Computed values

crystal  space group  functional  calculated minimum direct band gap (G0W0+SOC) [eV]  calculated E_g,dir − E_g (G0W0+SOC) [eV]
SiB₈O₈F₁₂  P1, triclinic  G0W0 from r²SCAN  13.26  0.00
PtTl₂SiS₄  I4/mcm, tetragonal  G0W0 from r²SCAN (with r²SCAN's spin-orbit coupling added)  1.59  0.67
Rb₂Se₅  P2₁2₁2₁, orthorhombic  G0W0 from r²SCAN (with r²SCAN's spin-orbit coupling added)  2.01  0.05
In₄Te₇Se₃  Pm, monoclinic  G0W0 from r²SCAN (with r²SCAN's spin-orbit coupling added)  1.42  0.25